Computed values

- Sn adatom on a freestanding 2H-WSe2 monolayer: rev-vdW-DF2 (remark: not checked against measurements) binding energy of the free neutral atom to the sheet (positive if bound) 0.98 eV
- adsorbed S atom on an isolated WS2 monolayer (2H polytype) with both in-plane lattice constants expanded by 2%: hybrid DFT (HSE06) (remark: not checked against measurements) binding energy of the free neutral atom to the sheet (positive if bound) 1.55 eV